r²SCAN with HSE06 band edges predicts that molybdenum incorporated on the vanadium sublattice (Mo_V) in BaV2TeO8 (space group No. 14) (site 4e at 0.49 0.16 0.41, in the growth that favours it most) has an E_form (EF at midgap) of 0.46 eV. r²SCAN+rVV10 with HSE06 band edges predicts that an oxygen vacancy (V_O) in K3OI (space group No. 221) (in the growth that favours it most) (remark: further charges may be stable) has an E_form (EF at midgap) of 0.17 eV. r²SCAN with HSE06 band edges gives lanthanum incorporated on the barium sublattice (La_Ba) in double perovskite Ba2ScSbO6 (in the growth that favours it most) (remark: further charges may be stable) an E_form (EF at midgap) of 0.00 eV. r²SCAN with HSE06 band edges predicts that Nb on W's site in Sr2CaWO6 (space group I4/m) (in the growth that favours it most) (remark: The perfect crystal gains by a distortion that a defect or a carrier set off in another calculation, so it is probably unstable at 0 K, and these numbers are for the undistorted form) has an E_form (EF at midgap) of 0.31 eV.